When InTi in P4/mmm, No. 123 (cell parameters taken from TiAl) is calculated with DFT-r2SCAN, the phonon-limited resistivity at 300 K is 9.4 μΩ cm.